Formula; Symmetry; System; Method; Remark; ΔH relative to Fm-3m [meV/atom]
In-Cu compound In2Cu; P4/mmm; under 20 GPa; SCAN; doubtful: it includes the strain energy of another functional's geometry; 136.7
Fe-Al compound Fe3Al; P6_3/mmc; under 12 GPa; MACE-MPA-0 (machine-learned potential); -; 24.07